First-principles data

TiW$_6$ (space group R$\bar{3}$m)
functional: GGA-PBEsol
mean density of states in a window of roughly ±0.4 eV centred on E$_F$: 0.461 states/eV per atom

Hf$_3$ZrNb$_2$N$_6$ (space group P$\bar{6}$m2), neutral Nb on the Hf site (Nb$_{Hf}$) (site 2 of 2), 48-atom simulation cell, with respect to the elemental phases
functional: HSE
remark: doubtful: it includes the strain energy of another functional's geometry
E$_f$: 1.24 eV

Na$_2$ZnPH (space group P2$_1$/m)
functional: DFT-LDA
remark: doubtful
hole effective mass (harmonic mean over directions): 0.420 m_0

CsKSiH$_6$ (110) (space group F$\bar{4}$3m), 8.6 Å thick film
functional: r²SCAN
calculated direct gap E$_g$,dir: 2.715 eV